## (001)Si/SiO<sub>2</sub> structure, Si atom (bonded to 1 O at 1.67 Å and 3 Si at 2.36 to 2.57 Å; 1.4 Å from the defect's centre; 0.6 Å into the Si from the interface) at an O vacancy (charge 0; 0.5 Å into the amorphous SiO2 from the interface) in a stack
PBEsol ΔSCF on HSE06 geometries results
remark: atoms' shifts narrowly missed their lab check; one small model of the interface; the frozen core made Si's shifts 12% too large in test molecules
Si 2p CLS vs. the average BE inside defect-free Si: 1.20 eV
Si 2p core-level shift in the initial-state approximation, relative to the average for atoms inside the silicon in the absence of the defect: 0.84 eV
Si 2p XPS shift, screening part (ref. average peak position inside defect-free silicon): 0.36 eV